Simulation summary

Sn2Pb2SSe2Te in Pmm2
functional: PET-OMat-S (machine-learned potential)
remark: doubtful: the cell and its end members may not have kept one structure
energy of mixing from Pb4SSe2Te and Sn4SSe2Te in the Pmm2 structure: 3.759 meV/atom